DFT results

compound & space group & system & method & remark & result \\
\hline
Nb4N5 & I4/m, No. 87 & Na-for-Nb substitution, x_Na = 25% & r²SCAN & - & a 7.377 Å; cell parameter along the c axis 4.115 Å; average distance from the dopant site to its 6 nearest neighbors 2.383 Å; change in average atomic volume 10.54 % \\
NbW2Mo3 & Cmmm & neutral W-on-Mo antisite (next to 4 Mo and 4 W), 36-atom cell, from the pure elements & r2SCAN+rVV10 & - & defect formation energy -0.05 eV \\
Ru3PtGa4 & R-3m, No. 166 & Cd-for-Ga substitution (14-fold site), 1 in every 16 substituted & MACE-MPA-0 (machine-learned potential) & - & energy of substitution 1.62 eV \\
Sn3Ge13 & Cm, No. 8 & In-for-Sn substitution (site 1 of 3), 1 in every 6 substituted & HSE06 & doubtful: it includes the strain energy of another functional's geometry & energy of substitution 0.49 eV \\
LaPd2Al4Si & P4/nmm, No. 129 & Cu-for-Si substitution, 1 in every 4 substituted & OFR2 & - & density of states within about 0.4 eV of the Fermi energy 0.402 states/eV per atom \\
Sc3O & P6322 & - & HSE06 & - & density of states within about 0.2 eV of the Fermi energy 0.728 states/eV per atom \\
InAlPSb & P3m1, No. 156 & - & MS-B86bl & doubtful: it includes the strain energy of another functional's geometry & ΔE_f -0.17 eV per atom \\
Au2Ag5Zn4 & C2/m, No. 12 & - & r²SCAN & - & density of states within about 0.4 eV of the Fermi energy 0.224 states/eV per atom \\
BaCaZn2Sn2 & P-3m1 & neutral Sn-on-Zn antisite, 24-atom cell, from the pure elements & r2SCAN+SOC & - & defect formation energy 0.39 eV \\
ScHfAu4 & P4/mmm, No. 123 & (1 1 0) slab, slab thickness = 7.5 Å & PET-OMAD-S (machine-learned potential) & - & surface energy per unit area 1.25 J/m² \\
SrRuGe3 & P63/mmc, No. 194 & neutral Ge self-interstitial, calculated in a cell of 30 atoms & PBEsol & doubtful: the average over energy may be far from the value at the Fermi level itself, and can even change the other way & density of states within about 0.4 eV of the Fermi energy 0.268 states/eV per atom \\
Ba2CdP2 & Cmc21, No. 36 & (1 1 0) slab, slab thickness = 12.9 Å & PBEsol & - & computed min. direct gap 0.783 eV \\